DFT results

1. p(2×2)-O/Pt(111) (0.25 ML, fcc hollow), surface Pt atom (bonded to H and 9 Pt; 1.1 Å below the adsorbate-free surface's top heavy atom) beside reacted pyridine (split into C5H4N (on O and Pt) and H (on Pt)), 0.94 nm⁻² coverage: r²SCAN+rVV10 (remark: other products may be lower) bond length Pt-H 1.54 Å, shortest bond length Pt-Pt 2.72 Å, longest bond length Pt-Pt 2.88 Å